At the r2SCAN+rVV10 level, the band of the O-H stretch of hydrogen-bonded OH bonded to Si (the higher in wavenumber of 2 such; one mode per cell) at the reacting site after the step O-HfCl3* + HCOOH → O-HfCl2(O2CH)* + HCl (earlier: HfCl4 binds at O-H and loses Cl as HCl) on (101)-oriented alpha-cristobalite SiO2 with 4.9 Q3 Si-OH surface sites per nm² (cell area 1.6 nm²) (remark: not checked against measurements; the product may have lower forms) shows an I_IR per cell (E ⊥ surface) of 150 km/mol.